DFT results

Q: What does r2SCAN with a full core hole give for an O atom (neighbours Ga at 1.82 Å (which has 4 O), Zn at 2.02 Å (5 O), In at 2.08 Å (5 O); 2.38 Å from the defect) at an O vacancy (charge +2; the missing O was bonded to 1 In and 2 Ga; nearest metals In at 2.3 Å, Ga at 2.5 Å, Zn at 2.9 Å, Ga at 3.1 Å and Ga at 3.5 Å) in low-density a-InGaZnO4 (ρ = 5.53 g/cm³) (remark: such values missed their lab check; a learned potential made the glass)?
A: The O K-edge onset energy relative to that of the same atom in the defect-free cell is 0.08 eV and the O K-edge absorption centroid shift relative to the same atom without the defect is -0.16 eV.